(111) face of bare platinum, ordered monolayer of the thiol C6H6S (R-SH → RS* + ½ H2, R = phenyl), grafting density 4.28 molecules/nm², 2 per simulation cell by r²SCAN+rVV10 on rev-vdW-DF2 geometries (remark: not checked against measurements) -> SAM formation energy per molecule vs the unfunctionalized surface and gas-phase precursor (negative if exothermic) -1.82 eV, bare-substrate work function 5.84 eV
a-SiO₂ (4.1 OH/nm²), band of the O-H stretch of weakly hydrogen-bonded OH bonded to Si (one mode per cell) at the reacting site after the step O-H* + SiMe3Cl → O-SiMe2Cl* + CH4, 1.5 nm² supercell by r²SCAN+rVV10 (remark: such values missed their lab check in r2SCAN+rVV10; one small patch, and a learned potential made the glass; the product may have lower forms) -> harmonic frequency 3583 cm-1, ω_harm (D in place of H) 2611 cm-1
gas-phase reaction AlH2(vinyl) → AlH3 + C2H2 by r²SCAN-D4//PBE0-D3(BJ) (remark: not checked against measurements) -> enthalpy of reaction at 298 K 197.1 kJ mol⁻¹
gas-phase reaction BiMe3 → BiMe2 + Me by a collision-limit estimate on r²SCAN-D4//PBE0-D3(BJ) (remark: not checked against measurements) -> log₁₀ of the upper-bound high-pressure-limit rate coefficient in s⁻¹ at 200 °C -3.2, log₁₀ of the upper-bound high-pressure-limit rate coefficient in s⁻¹ at 300 °C 0.5, log₁₀ of the upper-bound high-pressure-limit rate coefficient in s⁻¹ at 400 °C 3.1
tetragonal (P42/nmc) HfO₂ co-doped with Gd on 6.25% and Sc on 6.25% of the cation sites, with compensating vacancies on 3.12% of the O sites, no applied stress, one SQS realization with cell contents Hf₂₈Gd₂Sc₂O₆₂ by r2SCAN (remark: the same calculation in r2SCAN+rVV10 missed its lab check; the tetragonal cell is distorted, and is tetragonal only on average) -> E − E_Pca2_1 -6.0 meV per formula unit
the reaction CCHCHCCO* → CCHCHC* + CO* on Rh(211) by harmonic transition-state theory on RPBE//rev-vdW-DF2 -> log10(kf/s⁻¹) at 200 °C 6.5, log10(kf/s⁻¹) at 300 °C 7.7, log10(kf/s⁻¹) at 400 °C 8.5, base-10 logarithm of the per-site reverse rate constant in s⁻¹ at 300 °C and unit coverages -2.0
aqueous conversion of [Pb(C6H4N3)(H2O)5]⁺ (roughly pentagonal pyramidal, singlet, ligand bound by 1 ring N) to [Pb(C6H4N3)(H2O)4]⁺ (square pyramidal, singlet, ligand bound by 1 ring N), balanced by liquid water; ligand, in any protonation state: benzotriazole by LC-ωPBE-D3(BJ)/SMD//B3LYP-D4 with no outer waters (remark: not checked against measurements) -> standard Gibbs energy change at 25 °C -14.8 kJ mol⁻¹
amorphous indium gallium zinc oxide with an atomic ratio of In:Ga:Zn = 1:3:2, O atom (bonded to 1 In and 2 Ga; 2.78 Å from the defect) at interstitial H (charge -1; as H on metal; nearest metals Zn at 1.9 Å, In at 1.9 Å, Ga at 2.6 Å, In at 2.8 Å and Zn at 2.8 Å) by HSE06 on r²SCAN geometries (remark: such values missed their lab check; a learned potential made the glass; usually not the lowest form at this charge; includes a lasting rearrangement of the glass) -> ¹⁷O quadrupolar coupling constant C_Q -4.18 MHz
4H-SiC in P63mc, Ga on C's site, on the 2b site with 4 Si neighbours at a mean 1.88 Å by DD-RSH-CAM (remark: this method missed its lab check) -> ε(+2/+1) − Ev 0.78 eV, Ec − ε(+2/+1) 2.56 eV, ε(+1/0) − Ev 1.38 eV, Ec − ε(+1/0) 1.96 eV, ε(0/-1) − Ev 1.83 eV, Ec − ε(0/-1) 1.50 eV [observed: SiC (4H, P63mc): defect level above the valence band = 0.3 eV (for Ga, acceptor)]
hydroxylated monoclinic HfO₂(1̄11) surface with 2.3 terminal and 2.3 bridging OH groups per nm², reaction O-H* + Hf(NMe2)4 → O-Hf(NMe2)3* + HNMe2 (Hf(NMe2)4 = tetrakis(dimethylamido)hafnium), 1.31 nm² supercell, gas pressure 10 Pa by transition-state theory on optB88-vdW//r²SCAN+rVV10 (remark: r2SCAN+rVV10 missed its lab check on sticking probabilities) -> kB T² d ln k/dT for the reaction from the adsorbed state at 250 °C 0.22 eV, log10[k(250 °C)/s⁻¹] for the adsorbed precursor state reacting 10.6, decadic logarithm of the reverse reaction rate constant, k in s⁻¹, at 250 °C 10.5, log10 of the reaction probability at 250 °C 0.0
gas-phase dissociative electron attachment e⁻ + Zr(allyl)Cl3 → Zr(allyl)Cl2 + Cl⁻ by PBE0-D3(BJ)//ωB97X-D3(BJ) (remark: not checked against measurements) -> 0 K thermochemical threshold energy 0.84 eV
SiGe (F-43m) with P replacing 1.56% of the Ge atoms (3.7×10²⁰ cm⁻³), ordered alloy, periodically repeated neutral dopants, lattice constants fixed at the undoped r2SCAN values, no SOC by HSE06 on r²SCAN geometries (remark: this method missed its lab check) -> Fermi level with the valence band maximum set to zero 1.214 eV, electron conductivity effective mass 0.333 m_e, unscreened plasma frequency 1.23 eV
β-Si₃N₄ in P6₃/m, No. 176, V_N-O_N, lowest-energy configuration for each charge state by HSE06 (remark: the pair may not be bound; not checked against measurements) -> algebraically smallest eigenvalue of Pij, the elastic dipole tensor, in the +2 charge state with EF at the valence-band edge (positive if the crystal expands) -15.8 eV, middle eigenvalue of the elastic dipole tensor, charge state +2, EF at the valence band maximum (positive for lattice expansion) -4.6 eV, largest eigenvalue of the defect force-dipole tensor at charge +2, with the Fermi level at the valence band edge (positive when the defect expands the lattice) 8.6 eV
amorphous indium gallium zinc oxide with an atomic ratio of In:Ga:Zn = 2:1:2, Ga atom (neighbours O at 1.84, 1.85, 1.88 and 1.90 Å; nearest metal Zn at 2.89 Å; 3.3 Å from the defect) at an O vacancy (charge +2; the missing O was bonded to 2 In, 1 Ga and 1 Zn; nearest metals Zn at 1.9 Å, Ga at 2.0 Å, In at 2.4 Å, In at 2.6 Å and Ga at 3.3 Å) by LAK ΔSCF on r²SCAN geometries (remark: not checked against measurements; a learned potential made the glass; without the cell's charged background, about 0.2 eV higher per unit of positive charge) -> EB(Ga 2p) − ⟨EB(Ga 2p, defect-free film)⟩ 0.38 eV
Ni₂Si(100) (δ phase, Ni termination) with Pt on one top-plane Ni site, axis convention b < a < c by BEEF-vdW on rescaled rev-vdW-DF2 geometries (remark: the same calculation in rev-vdW-DF2 missed its lab check on pure metals; the clean slab may be magnetic; run without spin, though it may be magnetic) -> energy to replace one nickel atom with platinum, using solid platinum and ferromagnetic solid nickel as reservoirs -0.36 eV
amorphous In-Zn oxide (In:Zn = 5:1), O atom (bonded to 4 In; 2.62 Å from the defect) at interstitial H (charge +1; as a hydroxyl; nearest metals In at 2.4 Å, In at 2.5 Å, In at 2.6 Å, In at 2.8 Å and In at 3.3 Å) by r2SCAN (remark: not checked against measurements; a learned potential made the glass; without the cell's charged background, about 0.2 eV higher per unit of positive charge; with the core hole its sign may differ) -> O 1s binding energy shift without final-state effects, relative to the O average in the defect-free film 0.06 eV, initial-state oxygen 1s core-electron binding energy minus that of the same atom without the defect -0.02 eV
wurtzite Al0.67Sc0.33N with Zn on 6.25% of the cation sites and compensating vacancies on 2.08% of the N sites, stress-free, one quasi-random Al29Sc16Zn3N47 cell, single domain by PBEsol (remark: not checked against measurements) -> second-order elastic constant C11 272 GPa, second-order elastic constant C12 138 GPa, second-order elastic constant C13 123 GPa, second-order elastic constant C33 175 GPa, second-order elastic constant C44 85 GPa
amorphous indium zinc oxide with an atomic In:Zn ratio of 1:1, O atom (bonded to 2 In and 1 Zn; 2.86 Å from the defect) at an O vacancy (charge +2; the missing O was bonded to 4 In; nearest metals In at 2.1 Å, In at 2.3 Å, In at 2.6 Å, In at 2.7 Å and Zn at 3.0 Å) by HSE06 on r²SCAN geometries (remark: such values missed their lab check; a learned potential made the glass; includes a lasting rearrangement of the glass) -> ¹⁷O quadrupolar coupling constant C_Q 5.27 MHz
surface step SiCl₂OH(ads) → SiCl₂(ads) + OH(ads) on CsCl-structured RuSi(110) with mixed Ru/Si termination by harmonic transition-state theory on RPBE//rev-vdW-DF2 -> log10(kf/s⁻¹) at 200 °C 2.7, log10(kf/s⁻¹) at 300 °C 4.5, log10(kf/s⁻¹) at 400 °C 5.7, base-10 logarithm of the per-site reverse rate constant in s⁻¹ at 300 °C and unit coverages 9.5
CH₂CHCH adsorbate on CoSi₂(111), Si-terminated by optB88-vdW//rev-vdW-DF2 (remark: the same calculation in rev-vdW-DF2 missed its lab check) -> E_f (vs. CH₄(g), H₂(g)) 2.79 eV
underdense amorphous InGaZnO₄ of density 5.24 g/cm³, O atom (bonded to 1 In, 1 Ga and 1 Zn at 1.82 to 2.06 Å), pristine structure from quench run 1 by r2SCAN (remark: such values missed their lab check; a learned potential made the glass) -> ¹⁷O quadrupolar coupling constant C_Q 5.42 MHz, quadrupolar asymmetry 0.61
EtSH adsorbed on bare anatase TiO2(101), intact molecule, surface coverage 0.86 nm^-2 by r²SCAN+rVV10 (remark: not checked against measurements) -> adsorption energy E_ads (negative = exothermic) -1.02 eV
clean (110)-oriented NiAl surface, C atom (bonded to 2 Ni and 3 Al of the surface) of reacted CF (split into C (on Al and Ni) and F (on Al)), adsorbed at an areal density of 1.08/nm² by r²SCAN ΔSCF on r²SCAN+rVV10 geometries (remark: not checked against measurements; other products may be lower) -> EB(C 1s) + Φ(adsorbate-free surface) − EB(C 1s of C bonded to 4 H in gas-phase CH₄) -3.58 eV, initial-state C 1s binding energy shift (vs. C bound to 4 H in gaseous CH₄, work function of the adsorbate-free surface added) 1.79 eV, screening contribution ΔE_scr to the C 1s XPS shift from C with 4 H nearest neighbours in CH₄ vapour, after adding the surface's pre-adsorption work function -5.37 eV
amorphous indium gallium zinc oxide with an atomic ratio of In:Ga:Zn = 1:1:2, Ga atom (bonded to 4 O; 3.05 Å from the defect) at an O vacancy (charge +2; the missing O was bonded to 1 In and 2 Ga; nearest metals In at 2.2 Å, Ga at 3.0 Å, Ga at 3.0 Å, Zn at 3.1 Å and Ga at 3.4 Å) by HSE06 on r²SCAN geometries (remark: such values missed their lab check; a learned potential made the glass; the sign means little, as η is near 1) -> NQCC C_Q for Ga-71 -21.4 MHz